gaseous As(SH), name: (sulfanyl)arsenic / B2GP-PLYP-D3(BJ)//ωB97X-D3(BJ) (remark: not checked against measurements) / IP_vert: 8.22 eV / adiabatic IE: 8.13 eV / electron affinity at the fixed neutral geometry: 1.18 eV / adiabatic electron affinity EA_ad: 1.26 eV / E(neutral) − E(anion) at the anion's equilibrium geometry: 1.28 eV
amorphous In-Ga oxide (In:Ga = 1:2), In atom (with a share of the trapped electrons; neighbours O at 2.22, 2.27, 2.29, 2.31, 2.35 and 2.44 Å; nearest metal Ga at 2.62 Å; 2.78 Å from the defect) at interstitial H (charge -1; as a hydroxyl; nearest metals Ga at 2.3 Å, Ga at 2.6 Å, Ga at 2.7 Å, In at 2.8 Å and Ga at 3.1 Å) / HSE06 on r²SCAN geometries (remark: such values missed their lab check, which had only other elements; a learned potential made the glass; metals trap two of the electrons, and in HSE06 such forms are almost never as stable as charge +1; includes a lasting rearrangement of the glass) / ¹¹⁵In nuclear quadrupole coupling constant (C_Q): -283 MHz / EFG asymmetry parameter η: 0.40
interstitial O in amorphous Ga2O3, at a site where it rests at charge 0 as a peroxide ion, with O bonded to Ga at 1.88 Å, Ga at 2.08 Å, and O bonded to Ga at 1.88 Å, Ga at 2.01 Å / DD-PBE0 (remark: a learned potential made the glass; not checked against measurements, and a related check on crystals missed; a single hole may be bound too weakly; one site in one model; a lower form of another sort isn't counted) / effective two-electron correlation energy (U_eff): -0.82 eV
o-SiP / rev-vdW-DF2 (remark: not checked against measurements) / ΔfH at T = 298 K, harmonic, referenced to Si(s) + black P: -0.148 eV per atom
Ge–Si bond cleavage by aqueous HF2⁻ in Ge(OSiH3)(SiH3)2-SiH3 (a cluster model of SiGe beneath its native oxide), associative attack at 1 molar etchant, with 3 more water molecules included explicitly / ωB97M-V/SMD//B3LYP-D4 (remark: this method missed its lab check; the change with temperature is unreliable; ωB97M-V's barriers for Ge and SiGe are far above those from measured etch rates) / ΔG‡(80 °C, largest rise from reactants or any earlier minimum): 155.3 kJ/mol / log10 of the Eyring rate constant per bond (s⁻¹) at 80 °C and 1 M etchant: -10.1
AlHMe2 adsorbed on bare Co(0001), coverage 1.19 per nm², reacted: split into AlCH3 (on Co), H (on Co) and CH3 (on Co), 1 Al-H and 1 Al-C bonds opened / vdW-DF2 / shortest bond from adsorbate Al to surface Co: 2.45 Å
adsorbate-free CoSi2(111) cut to expose an intact Si-Co-Si sandwich layer, I atom (bonded to Si) of intact adsorbed SiH2I2, surface coverage 0.91 nm⁻² / r²SCAN on r²SCAN+rVV10 geometries (remark: at best metastable, as a reacted form is lower) / I Bader charge (ground state): -0.53 e / Bader charge of I with the core hole (hole charge included): 0.01 e / number of electrons gained by the adsorbate on core-hole formation from Bader analysis, which overestimates the charge transfer: 0.65
Ir (Fm-3m), Li substituting for Ir at an intrinsic stacking fault (ISF) on (111) / r2SCAN / QTAIM charge of Li in the site adjacent to the fault plane: 0.85 e / shortest interatomic distance from Li at the site adjacent to the fault plane (closest site): 2.696 Å / Bader charge of Li far from the fault: 0.85 e / shortest interatomic distance to Li at a site far from the fault: 2.696 Å / defect relaxation volume away from the fault, in the bulk-like region: -2.7 Å3
atomic Si adsorbed on Si-terminated NbSi2(10-12) / rev-vdW-DF2 / q_Bader(ads): 0.04 e / adsorption-induced work function change at a coverage of one adsorbate per 1.53 nm²: 0.06 eV / maximum harmonic vibrational wavenumber of the adsorbate: 292 cm^-1
one N atom replacing one O atom in amorphous Ga-Zn oxide (Ga:Zn atomic ratio 1:1), oxygen position formerly bound to one gallium (1.80 Å) and two zinc atoms (1.85, 1.96 Å) / HSE06 (remark: a learned potential made the glass; not checked against measurements, and a related check on crystals missed; the RPA puts such levels lower in energy; one site in one model) / (+/-) defect level below the bottom of the conduction band: 1.26 eV
bare Cu(111), triethylaluminium adsorbed, 0.88 nm² cell / r²SCAN+rVV10 (remark: crowded by its periodic images) / energy of molecular adsorption, with negative values meaning bound: -1.45 eV
SiCl2CH2CHCH2 on Ni/Si-terminated NiSi(111) / optB88-vdW//rev-vdW-DF2 (remark: the same calculation in rev-vdW-DF2 missed its lab check) / formation energy referenced to gas-phase CH4, SiH4, HCl and H2: -1.06 eV
TiSi2 (Cmcm), V_Ti / RPBE + dilute-defect thermodynamics with r²SCAN vibrations (remark: the same calculation in r2SCAN missed its lab check on diffusion in compounds) / log10 of the equilibrium defect concentration per lattice site at 400 °C in the stoichiometric crystal: -6.1 / log10 of the equilibrium defect concentration per lattice site at 400 °C with 0.2 at.% excess Si: -2.5 / log10 of the equilibrium defect concentration per lattice site at 400 °C with 0.2 at.% excess Ti: -13.3
amorphous In-Ga-Zn-O (In:Ga:Zn = 5:1:6), O atom (bonded to 2 In and 2 Zn; 3.26 Å from the defect) at interstitial H (charge +1; as a hydroxyl; nearest metals Zn at 2.3 Å, Zn at 2.5 Å, In at 2.5 Å, In at 2.7 Å and In at 2.9 Å) / r2SCAN (remark: such values missed their lab check; a learned potential made the glass) / electric quadrupole coupling constant C_Q of the O-17 nucleus: -1.82 MHz / EFG asymmetry parameter η: 0.65
H–Si(111) (one Si–H bond per top-layer atom), O atom (in H2O4Ru; bonded to H and Ru, and to Si of the surface; one of 2 alike) of reacted RuO4 (split into Ru (on Si), 2 × OH (with H from the slab, on Si) and 2 × O (on Si)), surface coverage 0.87 nm⁻² / PBEsol ΔSCF on r²SCAN+rVV10 geometries (remark: its lab check passed, but had no case like this; other products may be lower) / O 1s BE (vs. E_vac of the adsorbate-free surface, one-point calibration to experiment): 537.55 eV
Na–Si pair (neutral atoms, isolated), spin-polarized (unrestricted), lowest state found / scalar-relativistic r²SCAN / number of spin-up minus spin-down electrons with the atoms 0.35 Å apart: 1 / number of spin-up minus spin-down electrons with the atoms 0.4 Å apart: 1 / number of spin-up minus spin-down electrons with the atoms 0.45 Å apart: 1 / number of spin-up minus spin-down electrons with the atoms 0.5 Å apart: 1 / number of spin-up minus spin-down electrons with the atoms 0.6 Å apart: 1 / number of spin-up minus spin-down electrons with the atoms 0.7 Å apart: 1
first transition structure for hydrolytic scission of the Ge-O bond of Ge(OH)3-OGeH3, a molecular model of GeO2, in water, 3 further explicit waters, in pure water, associative path; at this point: Ge-O forms / B3LYP-D4/C-PCM / distance between the central Ge and the leaving O: 1.771 Å / unsigned wavenumber of the imaginary mode: 86 cm^-1 / d(Ge–O) of the forming bond: 2.424 Å / angle between the forming bond and the leaving-group bond: 82 degrees
cyclo[CCCH2CH2CHCHCH2CH2]* → cyclo[CCCH2CH2CHCHCH2CH]* + H* on Ru(0001) / r²SCAN+rVV10//rev-vdW-DF2 (remark: not checked against measurements) / reaction energy relative to isolated adsorbed species, without coadsorbate interactions: -0.36 eV
clean Rh(111), C atom (bonded to 3 F, and to Rh of the surface) of intact adsorbed CF3, surface coverage 1.01 nm⁻² / r²SCAN ΔSCF on r²SCAN+rVV10 geometries (remark: not checked against measurements) / C 1s binding energy shift relative to C bonded to 4 H in gas-phase CH4, with the work function of the adsorbate-free surface added: 3.53 eV / C 1s BE shift due to initial-state effects, relative to C with bonds to 4 H in CH4 vapor, with the adsorbate-free surface's WF added: 6.98 eV / screening contribution to the C 1s binding energy shift with respect to C bound to 4 H in gaseous CH4, with the work function of the adsorbate-free surface added: -3.45 eV
wurtzite GaN doped with 16.7% Dy on the cation sites, relaxed lattice parameters and positions (zero stress), one Ga40Dy8N48 SQS, no configurational averaging / r2SCAN (remark: not checked against measurements) / electromechanical coupling coefficient k_t²: 4.3 %
dicobalt hexacarbonyl tert-butylacetylene adsorbed on bare Ge(100), with buckled dimers (p(2×2)), coverage 0.78 per nm², intact / RPBE-D3//r²SCAN+rVV10 (remark: the same calculation in r2SCAN+rVV10 missed its lab check; partly dissociated, with a bond stretched by over 18%) / adsorption energy E_ads (negative = exothermic): -1.10 eV
an isolated pair of neutral Se and Hg atoms, lowest electronic state found, spin-unrestricted / scalar-relativistic ωB97M-V (remark: unlike r2SCAN's) / number of spin-up minus spin-down electrons with the atoms 0.35 Å apart: 2 / number of spin-up minus spin-down electrons with the atoms 0.45 Å apart: 0.00 / number of spin-up minus spin-down electrons with the atoms 2.4 Å apart: 0.00
InMe3 adsorbed on a free monolayer of WS2, 0.72 intact molecules per nm² / r²SCAN+rVV10 / surface deformation energy: 0.00 eV / distortion energy of the adsorbate, E_dist,ads: 0.04 eV / adsorbate-surface interaction energy relative to the deformed fragments: -0.60 eV / E_ads,nl (nonlocal dispersion part of the adsorption energy): -0.37 eV
Mo(110)–monoclinic HfO2(010)–Mo(110) junction with O added at an areal density of 5.6 nm⁻², Mo atom (bonded to 2 O at 2.04 to 2.22 Å and 8 Mo at 2.58 to 3.25 Å; in the electrode's outer plane) in a stack / PBEsol ΔSCF on r²SCAN geometries (remark: atoms' shifts narrowly missed their lab check; one small model of the interface) / Fermi-level-referenced Mo 3d5/2 binding energy (calibrated with one measured line): 228.36 eV / Mo 3d binding energy shift relative to the average peak position in the electrode interior: 0.18 eV / initial-state contribution to the Mo 3d core-level shift relative to the mean line inside the electrode: 0.33 eV / final-state (screening) contribution to the Mo 3d binding-energy shift, referenced to the electrode-interior average: -0.15 eV